Simulation summary

Formula, System, Theory, Bond-breaking W···H distance [angstrom], W-H Mayer bond order (breaking bond), Bond-breaking H···Si distance [angstrom], H-Si Mayer bond order (breaking bond), Bond-forming W···Si distance [angstrom], BO_Mayer(W–Si) of the forming bond
transition state of the gas-phase silylation WH2Cp2 + SiHCl3 → WH(SiCl3)Cp2 + H2, on the singlet potential energy surface, ωB97X-D3(BJ), 2.38, 0.11, 2.61, 0.04, 2.46, 1.00